Simulation summary

According to transition-state theory on HSE06-D3(BJ)//r2SCAN+rVV10, the reaction SiH3CH3(g) → SiH2CH3* + H* (dissociative adsorption) at the two atoms of one dimer (bare Si and bare Si) on clean Si(001)-2x1 (slab model with a 2.36 nm² lateral cell) (remark: r2SCAN+rVV10 missed its lab check on barriers) has a log10 of the rate constant in s⁻¹ from the adsorbed state at 800 °C of 10.7 and a log10 of the rate constant in s⁻¹ from the adsorbed state at 1000 °C of 11.0.